DFT results

With DFT (r2SCAN), we obtain for one extra Mg atom in zirconium diboride (ZrB2) (P6/mmm, #191) (kick-out configuration on an B site) an atomic magnetic moment of magnesium of 0 Bohr magnetons, a trace of the relaxation volume tensor of 26.1 Å³, a minimum Mg-B distance of 2.08 Å and a minimum Mg-Zr distance of 2.64 Å.